Within PET-OMAD-S (machine-learned potential), InGa3N4 (P-43m) is found to have a polycrystalline longitudinal sound velocity of 6.564 km/s, a speed of sound (shear waves, polycrystal) of 3.593 km/s and a Debye temperature (elastic) of 516.1 K.

Within PET-MAD-S 1.6 (machine-learned potential), MgMo2S4 (Fd-3m) is found to have a polycrystalline longitudinal sound velocity of 4.938 km/s, a speed of sound (shear waves, polycrystal) of 1.081 km/s and a Debye temperature (elastic) of 138.3 K.

cubic CuCa3Sr (Pm-3m) was studied in PET-OMAD-S (machine-learned potential), where its polycrystalline longitudinal sound velocity equals 3.964 km/s, its speed of sound (shear waves, polycrystal) equals 2.214 km/s and its Debye temperature (elastic) equals 220.5 K.

Within DFT (PBEsol), VRuCuAu (Pmmm) is found to have a polycrystalline longitudinal sound velocity of 5.115 km/s, a speed of sound (shear waves, polycrystal) of 2.553 km/s and a Debye temperature (elastic) of 357.2 K.

orthorhombic AuPtIrMn (Pmmm) was studied in HSE06 hybrid DFT (remark: not the ground state), where its polycrystalline longitudinal sound velocity equals 4.253 km/s, its speed of sound (shear waves, polycrystal) equals 2.193 km/s and its Debye temperature (elastic) equals 294.2 K.

cubic InB3N4 (P-43m) was studied in GFN1-xTB (tight binding), where its polycrystalline longitudinal sound velocity equals 8.970 km/s, its speed of sound (shear waves, polycrystal) equals 4.900 km/s and its Debye temperature (elastic) equals 806.8 K.

orthorhombic Pt3PdTi2Zr2Si4 (Fmm2) was studied in DFT (PBEsol), where its polycrystalline longitudinal sound velocity equals 5.511 km/s, its speed of sound (shear waves, polycrystal) equals 2.829 km/s and its Debye temperature (elastic) equals 362.9 K.

tetragonal Mn2GeSe4 (I-42m) was studied in r2SCAN meta-GGA (remark: doubtful: it relaxed to a cell whose proportions differ from the given one's by over 8%), where its polycrystalline longitudinal sound velocity equals 3.312 km/s, its speed of sound (shear waves, polycrystal) equals 1.729 km/s and its Debye temperature (elastic) equals 193.4 K.

Within PET-MAD-S 1.6 (machine-learned potential), cubic SnCu4Au (F-43m) is found to have a polycrystalline longitudinal sound velocity of 3.830 km/s, a speed of sound (shear waves, polycrystal) of 1.809 km/s and a Debye temperature (elastic) of 250.5 K.

tetragonal Pt2NiV (P4/mmm) was studied in DFT (PBEsol), where its polycrystalline longitudinal sound velocity equals 5.214 km/s, its speed of sound (shear waves, polycrystal) equals 2.811 km/s and its Debye temperature (elastic) equals 394.0 K.

Cu3PTe4 (P-43m) was studied in PET-MAD-S 1.6 (machine-learned potential), where its polycrystalline longitudinal sound velocity equals 3.715 km/s, its speed of sound (shear waves, polycrystal) equals 1.824 km/s and its Debye temperature (elastic) equals 206.3 K.

Mg2Cd3Se2S3 (Cm) was studied in DFT (PBEsol), where its polycrystalline longitudinal sound velocity equals 4.284 km/s, its speed of sound (shear waves, polycrystal) equals 1.982 km/s and its Debye temperature (elastic) equals 227.0 K.

cubic BiAuCaSr (F-43m) was studied in N12, where its polycrystalline longitudinal sound velocity equals 3.021 km/s, its speed of sound (shear waves, polycrystal) equals 1.715 km/s and its Debye temperature (elastic) equals 185.1 K.

Within MACE-MPA-0 (machine-learned potential), cubic RhMgNaH6 (F-43m) is found to have a polycrystalline longitudinal sound velocity of 5.383 km/s, a speed of sound (shear waves, polycrystal) of 3.106 km/s and a Debye temperature (elastic) of 495.1 K.

Within DFT (PBEsol), Na2LiInBr4Cl2 (P1) is found to have a polycrystalline longitudinal sound velocity of 2.633 km/s, a speed of sound (shear waves, polycrystal) of 1.478 km/s and a Debye temperature (elastic) of 161.5 K.

VRuAs (F-43m) was studied in DFT (PBEsol), where its polycrystalline longitudinal sound velocity equals 5.891 km/s, its speed of sound (shear waves, polycrystal) equals 2.686 km/s and its Debye temperature (elastic) equals 360.6 K.

monoclinic NiCuGe3O8 (Cm) was studied in DFT (PBEsol), where its polycrystalline longitudinal sound velocity equals 6.587 km/s, its speed of sound (shear waves, polycrystal) equals 3.522 km/s and its Debye temperature (elastic) equals 538.9 K.

BeGaB (F-43m) was studied in HSE06 hybrid DFT, where its polycrystalline longitudinal sound velocity equals 8.085 km/s, its speed of sound (shear waves, polycrystal) equals 5.090 km/s and its Debye temperature (elastic) equals 767.3 K.

Within r2SCAN meta-GGA, rhombohedral Ir (R-3m) is found to have a polycrystalline longitudinal sound velocity of 5.287 km/s, a speed of sound (shear waves, polycrystal) of 2.878 km/s and a Debye temperature (elastic) of 393.4 K. Experiment gives Ir (Fm-3m) a transverse speed of sound of 3042 m/s (polycrystal, 293 K) and a Debye temperature of 420 K (low-temperature value). Experiment gives Ir (fcc, Fm-3m) a longitudinal speed of sound of 5380 m/s, or 5.38 km/s (293 K).

Within HSE12s, monoclinic Tl2LaAcSe2S2 (P2/m) is found to have a polycrystalline longitudinal sound velocity of 3.188 km/s, a speed of sound (shear waves, polycrystal) of 1.788 km/s and a Debye temperature (elastic) of 186.5 K.

Ti3GaB (Pm-3m) was studied in DFT (PBEsol), where its polycrystalline longitudinal sound velocity equals 7.397 km/s, its speed of sound (shear waves, polycrystal) equals 4.507 km/s and its Debye temperature (elastic) equals 602.6 K.

Within DFT (PBEsol), orthorhombic Mo3TiSi2 (Fmm2) is found to have a polycrystalline longitudinal sound velocity of 7.133 km/s, a speed of sound (shear waves, polycrystal) of 3.928 km/s and a Debye temperature (elastic) of 536.2 K.

Within DFT (PBEsol), triclinic Ga3AlIn2N6 (P1) is found to have a polycrystalline longitudinal sound velocity of 6.820 km/s, a speed of sound (shear waves, polycrystal) of 3.739 km/s and a Debye temperature (elastic) of 535.9 K.

monoclinic Mg4Ca2TeS5 (C2/m) was studied in r2SCAN meta-GGA, where its polycrystalline longitudinal sound velocity equals 6.292 km/s, its speed of sound (shear waves, polycrystal) equals 3.713 km/s and its Debye temperature (elastic) equals 445.2 K.